Ba₂Ti₄O₉F₂ in C2/m, #12 by r²SCAN shifted to the HSE06 gap => refractive index at 589 nm (perpendicular to the ab plane) 2.13, refractive index at 589 nm (along b) 2.14, refractive index at 589 nm (along a) 2.20
Nb₂Co₂InSb in I4̄2d, #122 by r²SCAN shifted to the HSE06 gap => refractive index at 589 nm (across c) 7.44, refractive index at 589 nm (along c) 7.48
C₁₃H₃BBr₆F₂N₂S in P1̄, #2 by r²SCAN+rVV10 shifted to the HSE06 gap => refractive index at 589 nm (at 29° from c) 1.76, refractive index at 589 nm (at 44° from a) 2.35, refractive index at 589 nm (at 34° from b) 5.53
CsHoBeS₃ in Cmcm, #63 by r²SCAN+rVV10 shifted to the HSE06 gap => refractive index at 589 nm (along a) 2.24, refractive index at 589 nm (along b) 2.13, refractive index at 589 nm (along c) 2.23
Ca₂CrTaO₆ in C2/m, #12 by r²SCAN+U shifted to the HSE06 gap => refractive index at 589 nm (nearly perpendicular to the ac plane) 2.11, refractive index at 589 nm (nearly perpendicular to the bc plane) 2.11, refractive index at 589 nm (at 10° from c) 2.13
huntite-type YGa₃(BO₃)₄ by r²SCAN shifted to the HSE06 gap => refractive index at 589 nm (across c) 1.81, refractive index at 589 nm (along c) 1.74
LaMg2MnH8 in P-3m1 by r²SCAN shifted to the HSE06 gap => refractive index at 589 nm (across c) 2.42, refractive index at 589 nm (along c) 2.74
Rb₃La₂PrTe₆ in C2/m, #12 by r²SCAN+rVV10 shifted to the HSE06 gap => refractive index at 589 nm (perpendicular to the ab plane) 2.54, refractive index at 589 nm (along b) 2.81, refractive index at 589 nm (along a) 2.81
Ca2CdO3 in Immm by r²SCAN shifted to the HSE06 gap => refractive index at 589 nm (along a) 2.00, refractive index at 589 nm (along b) 2.01, refractive index at 589 nm (along c) 1.99
NaPuO4 in P21/c by r²SCAN shifted to the HSE06 gap => refractive index at 589 nm (at 49° from c) 2.09, refractive index at 589 nm (along b) 2.23, refractive index at 589 nm (at 30° from a) 2.27
V2(PO4)3 in P-1 by r²SCAN+U shifted to the HSE06 gap => refractive index at 589 nm (at 37° from b) 2.37, refractive index at 589 nm (at 29° from c) 2.49, refractive index at 589 nm (at 59° from a) 2.81
FrICl₆ in R3̄m, #166 by r²SCAN shifted to the HSE06 gap+SOC => refractive index at 589 nm (across c) 2.49, refractive index at 589 nm (along c) 2.56
C₁₂H₈F₂N₂ in P2₁/c, #14 by r²SCAN+rVV10 shifted to the HSE06 gap => refractive index at 589 nm (nearly perpendicular to the bc plane) 1.62, refractive index at 589 nm (along b) 2.01, refractive index at 589 nm (at 9° from c) 2.39
C18H6Ca3O12 in R-3 by r²SCAN+rVV10 shifted to the HSE06 gap => refractive index at 589 nm (across c) 1.96, refractive index at 589 nm (along c) 1.52
RbMnI₃ in P1̄, #2 by r²SCAN+U+rVV10 shifted to the HSE06 gap => refractive index at 589 nm (at 40° from a) 1.89, refractive index at 589 nm (at 10° from b) 1.91, refractive index at 589 nm (at 45° from c) 1.93
Eu(BH₄)₂ in Pbcn, #60 by r²SCAN shifted to the HSE06 gap => refractive index at 589 nm (along a) 1.72, refractive index at 589 nm (along b) 1.75, refractive index at 589 nm (along c) 1.75
LiFeP₂O₇ in P2₁, #4 by r²SCAN+U shifted to the HSE06 gap => refractive index at 589 nm (at 34° from c) 1.69, refractive index at 589 nm (along b) 1.73, refractive index at 589 nm (at 15° from a) 1.74
C₁₀H₃₀N₄NiO₆ in P1̄, #2 by r²SCAN+rVV10 shifted to the HSE06 gap => refractive index at 589 nm (at 41° from b) 1.54, refractive index at 589 nm (at 26° from c) 1.58, refractive index at 589 nm (nearly perpendicular to the bc plane) 1.62
ordered W₀.₂₅Mo₀.₇₅Te₁.₅Se₀.₅ in P6̄m2, #187 by r²SCAN+rVV10 shifted to the HSE06 gap => refractive index at 589 nm (across c) 5.03, refractive index at 589 nm (along c) 3.93
C₄H₁₀N₂S in P2₁/c, #14 by r²SCAN+rVV10 shifted to the HSE06 gap => refractive index at 589 nm (nearly perpendicular to the bc plane) 1.67, refractive index at 589 nm (along b) 1.75, refractive index at 589 nm (at 3° from c) 1.81
Rb₂YAcO₄ in P2/m, #10 by r²SCAN shifted to the HSE06 gap => refractive index at 589 nm (perpendicular to the ab plane) 1.82, refractive index at 589 nm (along b) 1.88, refractive index at 589 nm (along a) 1.89
Ba3Se4I2 in C2/c by r²SCAN+rVV10 shifted to the HSE06 gap => refractive index at 589 nm (at 36° from a) 2.21, refractive index at 589 nm (along b) 2.44, refractive index at 589 nm (at 49° from c) 2.55
Ag₂CuAuF₆ in P1̄, #2 by r²SCAN shifted to the HSE06 gap => refractive index at 589 nm (at 31° from b) 1.93, refractive index at 589 nm (at 45° from a) 2.23, refractive index at 589 nm (at 43° from c) 2.31
Sr2PbSe3 in Immm by r²SCAN shifted to the HSE06 gap+SOC => refractive index at 589 nm (along a) 2.96, refractive index at 589 nm (along b) 4.70, refractive index at 589 nm (along c) 2.90